First-principles data

reaction Ge(GeH3)F2-GeH3 + HF2⁻ (Ge-Ge cleavage, aqueous, Ge cluster model), explicit solvation by 3 further H2O, 1 mol dm⁻³ etchant, by an associative mechanism / PBE0-D3(BJ)/SMD//B3LYP-D4 (remark: this method missed its lab check; the change with temperature is unreliable; the vibrations don't confirm a saddle; B3LYP-D4 and ωB97M-V disagree, so the saddle may be misplaced; ωB97M-V's barriers for Ge and SiGe are far above those from measured etch rates) / base-10 logarithm of the per-bond Eyring rate in s⁻¹ at 80 °C and an etchant concentration of 1 mol L⁻¹ -9.1
Si–H oxidation reaction of SiHF2-H with the HO2⁻ ion in aqueous solution, explicit solvation by 3 extra waters, 1 molar etchant, oxidation in more than one elementary step / PBE0-D3(BJ)/SMD//B3LYP-D4 (remark: this method missed its lab check; the change with temperature is unreliable) / base-10 logarithm of the per-bond Eyring rate in s⁻¹ at 80 °C and an etchant concentration of 1 mol L⁻¹ 1.1
Si–C cleavage reaction Si(OSiH3)3–CH3 + OH⁻ + N(CH3)4⁺ in water (cluster model of low-κ OSG), extra explicit H2O: 3, etchant: 1 mol/L, preassociated, mechanism: associative / r2SCAN-D4/SMD//B3LYP-D4 (remark: this method missed its lab check; the change with temperature is unreliable) / log10 of the per-bond transition state theory rate in s⁻¹ at 80 °C with 1 M preformed etchant complex -7.8
aqueous cleavage of the Si-B bond of Si(OH)3-BH3⁻ (a cluster model of boron-doped silicon) by water, +3 explicit H2O, pure H2O, direct, no adduct / r2SCAN-D4/SMD//B3LYP-D4 (remark: this method missed its lab check; the change with temperature is unreliable) / common logarithm of the transition-state theory (TST) rate per bond per second in pure water at 80 °C -5.0 / common logarithm of the transition-state theory (TST) rate per bond per second in pure water at 160 °C -3.4
H3O⁺-mediated Si–N hydrolysis in the SiN_x cluster model Si(OH)3-NH2 in aqueous acid, no further explicit waters, etchant at 1 mol/L, associative path / PBE0-D3(BJ)/SMD//B3LYP-D4 (remark: this method missed its lab check; the change with temperature is unreliable; with so few waters the separated reactants lie too high, so the etchant seems too reactive; ωB97M-V's Si-N barriers are far below those from measured etch rates) / base-10 logarithm of the per-bond Eyring rate in s⁻¹ at 80 °C and an etchant concentration of 1 mol L⁻¹ 1.4 / base-10 logarithm of the per-bond Eyring rate in s⁻¹ at 160 °C and an etchant concentration of 1 mol L⁻¹ 3.6
neutral Si–N hydrolysis of Si(NHSiH3)2(OH)-NHSiH3 (Si3N4 cluster model) in water, +3 explicit H2O, pure H2O, direct, no adduct / LC-ωPBE-D3(BJ)/SMD//B3LYP-D4 (remark: this method missed its lab check; the change with temperature is unreliable; ωB97M-V's Si-N barriers are far below those from measured etch rates) / common logarithm of the transition-state theory (TST) rate per bond per second in pure water at 80 °C -3.6 / common logarithm of the transition-state theory (TST) rate per bond per second in pure water at 160 °C -2.2
aqueous cleavage of the Si-Sb bond of SiH2(OH)-SbH2 (a cluster model of antimony-doped silicon) by water, +3 explicit H2O, pure H2O, direct, no adduct / PBE0-D3(BJ)/SMD//B3LYP-D4 (remark: this method missed its lab check; the change with temperature is unreliable) / common logarithm of the transition-state theory (TST) rate per bond per second in pure water at 80 °C 2.8 / common logarithm of the transition-state theory (TST) rate per bond per second in pure water at 160 °C 3.3
oxidative attack of aqueous H2O2, together with NH3, on the Si–Ge bond of the SiGe model cluster SiH2(GeH3)-GeH3, 3 more explicit waters, c(etchant) = 1 mol/L, etchant preassembled, oxidation in multiple steps / PBE0-D3(BJ)/SMD//B3LYP-D4 (remark: this method missed its lab check; the change with temperature is unreliable; ωB97M-V's barriers for Ge and SiGe are far above those from measured etch rates) / log10 of the per-bond transition state theory rate in s⁻¹ at 80 °C with 1 M preformed etchant complex -0.7
Si-Si bond cleavage in SiH2(OH)-SiH2OH (a cluster model of silicon) by HF in aqueous solution, explicit solvation by 3 further H2O, 1 mol dm⁻³ etchant, by an associative mechanism / r2SCAN-D4/SMD//B3LYP-D4 (remark: this method missed its lab check; the change with temperature is unreliable) / base-10 logarithm of the per-bond Eyring rate in s⁻¹ at 80 °C and an etchant concentration of 1 mol L⁻¹ 0.6
the aqueous cleavage of the Si-O bond of Si(OH)2F-OSiH3 (a cluster model of SiO2) by acid hydrolysis with H3O⁺, 1 further explicit water, etchant at 1 mol/L, associative path / ωB97M-V/C-PCM//B3LYP-D4 (remark: this method missed its lab check; the change with temperature is unreliable; a structure keeps a stray imaginary mode; with so few waters the separated reactants lie too high, so the etchant seems too reactive) / base-10 logarithm of the per-bond Eyring rate in s⁻¹ at 80 °C and an etchant concentration of 1 mol L⁻¹ 0.0 / base-10 logarithm of the per-bond Eyring rate in s⁻¹ at 160 °C and an etchant concentration of 1 mol L⁻¹ 1.0
Si–C bond-breaking reaction of Si(OH)3-CH2SiH3 (a cluster modeling SiC or SiCO) with F⁻ in water, explicit solvation by 2 further H2O, 1 mol dm⁻³ etchant, by an associative mechanism / DLPNO-CCSD(T)/CBS//B3LYP-D4 plus ωB97M-V/SMD solvation (remark: this method missed its lab check; the change with temperature is unreliable) / base-10 logarithm of the per-bond Eyring rate in s⁻¹ at 80 °C and an etchant concentration of 1 mol L⁻¹ -5.6
aqueous cleavage of the Si-C bond of Si(OH)3-C2H5 (a cluster model of a low-k film, as made or after a plasma) by OH⁻, explicit solvation by 3 further H2O, 1 mol dm⁻³ etchant, by an associative mechanism / LC-ωPBE-D3(BJ)/SMD//B3LYP-D4 (remark: this method missed its lab check; the change with temperature is unreliable) / base-10 logarithm of the per-bond Eyring rate in s⁻¹ at 80 °C and an etchant concentration of 1 mol L⁻¹ -10.7
aqueous cleavage of the Si-As bond of SiH2(OH)-AsH2 (a cluster model of arsenic-doped silicon) by F⁻, explicit solvation by 3 further H2O, 1 mol dm⁻³ etchant, by an associative mechanism / LC-ωPBE-D3(BJ)/SMD//B3LYP-D4 (remark: this method missed its lab check; the change with temperature is unreliable) / base-10 logarithm of the per-bond Eyring rate in s⁻¹ at 80 °C and an etchant concentration of 1 mol L⁻¹ 3.6
aqueous oxidation of the Si-Si bond of SiF-Si under the dimer of a nine-atom cage cut from Si(100) and capped with H (a cluster model of silicon) by peracetic acid, explicit solvation by 3 extra waters, 1 molar etchant, oxidation in more than one elementary step / ωB97M-V/C-PCM//B3LYP-D4 (remark: this method missed its lab check; the change with temperature is unreliable) / base-10 logarithm of the per-bond Eyring rate in s⁻¹ at 80 °C and an etchant concentration of 1 mol L⁻¹ -2.0
reaction of H2O2 with Ge(OH)3–OGe(OH)3 (model compound for GeO2) in water that cleaves the Ge–O linkage but not the reagent's O–O bond, explicit solvation by 3 further H2O, 1 mol dm⁻³ etchant, by an associative mechanism / LC-ωPBE-D3(BJ)/SMD//B3LYP-D4 (remark: this method missed its lab check; the change with temperature is unreliable) / base-10 logarithm of the per-bond Eyring rate in s⁻¹ at 80 °C and an etchant concentration of 1 mol L⁻¹ 3.0
HF-induced Si–C bond scission in SiF3–CH3 (low-k OSG cluster model) in water, explicit solvation by 4 further H2O, 1 mol dm⁻³ etchant, by an associative mechanism / DLPNO-CCSD(T)/CBS//B3LYP-D4 plus ωB97M-V/SMD solvation (remark: this method missed its lab check; the change with temperature is unreliable) / base-10 logarithm of the per-bond Eyring rate in s⁻¹ at 80 °C and an etchant concentration of 1 mol L⁻¹ -10.7